Crystal, System, Theory, Remark, ¹¹⁵In C_Q [MHz]
reduced-density amorphous InGaZnO₄ (ρ = 5.53 g cm⁻³), "In atom (bonded to 5 O; 3.37 Å from the defect) at interstitial H (charge +1; as a hydroxyl; nearest metals Zn at 2.4 Å, In at 2.6 Å, In at 2.7 Å, Ga at 2.9 Å and In at 3.4 Å)", LAK on r²SCAN geometries, "such values missed their lab check, which had only other elements; a learned potential made the glass; includes a lasting rearrangement of the glass", 171